Simulation summary

Calculations on ScZr2Fe (Cmcm) with DFT-LDA yield a net moment of 0.00 μB per atom.